Q: What does r2SCAN+rVV10 give for W8TaGaSe6S12 (space group P6_3/mmc, hexagonal)?
A: The Wulff-shape surface energy Σγ_hkl A_hkl/ΣA_hkl is 0.37 J m⁻², the fraction of the Wulff shape covered by the predominant {hkl} family is 82 %, the equilibrium morphology flatness is 8.18 and the elongation ratio of the Wulff shape is 1.

Task: estimate the r2SCAN+rVV10 result for TaMnSrKO6 (space group F-43m, cubic) (remark: with most of the surface rearranged).
Answer: Wulff-shape surface energy Σγ_hkl A_hkl/ΣA_hkl 1.53 J m⁻², equilibrium morphology flatness 1, elongation ratio of the Wulff shape 1, sphericity Ψ of the equilibrium particle shape 0.98 and formation energy of a 5-nanometer particle -2.677 eV/atom

Q: What does r2SCAN+rVV10 give for LaCsTe2 (space group R-3m, rhombohedral)?
A: The Wulff-shape surface energy Σγ_hkl A_hkl/ΣA_hkl is 0.37 J m⁻², the equilibrium morphology flatness is 1.03, the elongation ratio of the Wulff shape is 1, the sphericity Ψ of the equilibrium particle shape is 0.85 and the formation energy of a 5-nanometer particle is -1.621 eV/atom.

Q: What does r²SCAN give for Re5WZr3 (space group R-3, rhombohedral)?
A: The Wulff-shape surface energy Σγ_hkl A_hkl/ΣA_hkl is 2.97 J m⁻², the fraction of the Wulff shape covered by the predominant {hkl} family is 29 %, the equilibrium morphology flatness is 1.01, the elongation ratio of the Wulff shape is 1, the sphericity Ψ of the equilibrium particle shape is 0.97 and the formation energy of a 5-nanometer particle is 0.035 eV/atom.

Task: estimate the r²SCAN result for Sn2VTi2C2 (space group P-3m1, trigonal).
Answer: Wulff-shape surface energy Σγ_hkl A_hkl/ΣA_hkl 0.75 J m⁻², fraction of the Wulff shape covered by the predominant {hkl} family 50 %, equilibrium morphology flatness 2.16, elongation ratio of the Wulff shape 1, sphericity Ψ of the equilibrium particle shape 0.77 and formation energy of a 5-nanometer particle -0.451 eV/atom

Q: What does r²SCAN give for NaNbB2O6 (space group Cmc21)?
A: The Wulff-shape surface energy Σγ_hkl A_hkl/ΣA_hkl is 0.31 J m⁻², the fraction of the Wulff shape covered by the predominant {hkl} family is 72 %, the equilibrium morphology flatness is 5.12 and the formation energy of a 5-nanometer particle is -2.553 eV/atom.

Q: What does r²SCAN give for Co4La3Si2B2Br (space group I-4m2, tetragonal)?
A: The Wulff-shape surface energy Σγ_hkl A_hkl/ΣA_hkl is 0.82 J m⁻², the fraction of the Wulff shape covered by the predominant {hkl} family is 59 %, the equilibrium morphology flatness is 3.05, the elongation ratio of the Wulff shape is 1, the sphericity Ψ of the equilibrium particle shape is 0.76 and the formation energy of a 5-nanometer particle is -0.565 eV/atom.

Q: What does r2SCAN+rVV10 give for Zr2CuSi2PSe (space group P4/nmm)?
A: The Wulff-shape surface energy Σγ_hkl A_hkl/ΣA_hkl is 0.77 J m⁻², the fraction of the Wulff shape covered by the predominant {hkl} family is 69 %, the equilibrium morphology flatness is 4.82, the elongation ratio of the Wulff shape is 1, the sphericity Ψ of the equilibrium particle shape is 0.64 and the formation energy of a 5-nanometer particle is -0.838 eV/atom.

Task: estimate the r²SCAN result for Mo3CaLi4O12 (space group P2/c, monoclinic).
Answer: Wulff-shape surface energy Σγ_hkl A_hkl/ΣA_hkl 0.40 J m⁻², fraction of the Wulff shape covered by the predominant {hkl} family 51 %, equilibrium morphology flatness 1.33, elongation ratio of the Wulff shape 1.4, sphericity Ψ of the equilibrium particle shape 0.86 and formation energy of a 5-nanometer particle -2.359 eV/atom

Q: What does GGA-PBEsol give for Zr10ON10 (space group R3m, rhombohedral)?
A: The Wulff-shape surface energy Σγ_hkl A_hkl/ΣA_hkl is 0.56 J m⁻², the fraction of the Wulff shape covered by the predominant {hkl} family is 82 %, the equilibrium morphology flatness is 9.03, the elongation ratio of the Wulff shape is 1 and the sphericity Ψ of the equilibrium particle shape is 0.46.

Task: estimate the r2SCAN+rVV10 result for Hg3Te2Br2 (space group I213) (remark: with most of the surface rearranged).
Answer: Wulff-shape surface energy Σγ_hkl A_hkl/ΣA_hkl 0.36 J m⁻², equilibrium morphology flatness 1, elongation ratio of the Wulff shape 1, sphericity Ψ of the equilibrium particle shape 0.95 and formation energy of a 5-nanometer particle -0.320 eV/atom

Q: What does r2SCAN+rVV10 give for SnGeTe2 (space group P21/c)?
A: The Wulff-shape surface energy Σγ_hkl A_hkl/ΣA_hkl is 0.33 J m⁻², the fraction of the Wulff shape covered by the predominant {hkl} family is 28 %, the equilibrium morphology flatness is 1.29, the elongation ratio of the Wulff shape is 1.38, the sphericity Ψ of the equilibrium particle shape is 0.90 and the formation energy of a 5-nanometer particle is -0.055 eV/atom.